crystal & space group & system & theory & remark & formation energy [eV] \\
\hline
NbMoS4 & P-6m2, hexagonal & neutral Nb monovacancy, 24-atom supercell, elemental reference states & PET-MAD-S 1.6 (machine-learned potential) & doubtful: it includes the strain energy of another functional's geometry & 5.8 \\